{"formula": "V7W3Si6", "sg": "P-62m", "xc": "DFT-r2SCAN", "transport spin polarization (negative if minority spins dominate) [%]": 0.0}
{"formula": "Mg₃Rh₈Tl₄Sn₃", "sg": "P4/mmm", "xc": "DFT-r2SCAN", "transport spin polarization (negative if minority spins dominate) [%]": 0.0}